Calculated properties

## MoTi (space group No. 65)
r²SCAN results
atomic volume: 15.8 Å³/atom

## MgO$_3$Zn$_2$ (space group No. 119), neutral vacant oxygen site ($\mathrm{Va_{O}}$) (next to 4 Zn), -2.4% biaxial (001) strain, 30-atom supercell, elemental reference states
r²SCAN results
defect formation energy: 4.03 eV